DFT results

crystal & symmetry & method & remark & bulk modulus [GPa] \\
\hline
YLu$_{3}$Co$_{4}$ & Cm & SevenNet-l3i5 (machine-learned potential) & doubtful: it relaxed to a cell whose proportions differ from the given one's by over 8% & 72 \\
CaLuSeS & R3m & PBEsol & - & 76 \\
Mg$_{2}$CdZn$_{3}$O$_{6}$ & P3m1 & MACE-MPA-0 (machine-learned potential) & - & 157 \\
BaMo2O4 & Imma & PBEsol & - & 129 \\